With r²SCAN, we obtain for Al7Co17Ti8 (#225) a volume of 12.3 Å³ per atom.

Calculations on Cu4V3 (#139) with r²SCAN yield a largest atomic moment of 1.33 μB, a magnetisation of 0.00 T, a size of the spin polarisation at Fermi level of 0.00 % and a lead of parallel spins over the best other order of -51 meV per magnetic atom.